1. cubic HfAuGa (F-43m): r2SCAN magnetization M 0.0 μ_B/atom
2. tetragonal Ca2Pd2H (P4/mmm): r2SCAN magnetization M 0.0 μ_B/atom